First-principles data

When LaMg6Ga2 (#123) is calculated with r2SCAN, the net magnetic moment μ is 0.00 Bohr magnetons per atom.
We ran r2SCAN on CaGa2Sb2O7 (#155) and found that its net magnetic moment μ is 0.00 Bohr magnetons per atom.
We ran r2SCAN on Zr3TaC4 (#221) and found that its net magnetic moment μ is 0.00 Bohr magnetons per atom.
We ran r2SCAN on TaSn (P213) and found that its net magnetic moment μ is 0.00 Bohr magnetons per atom.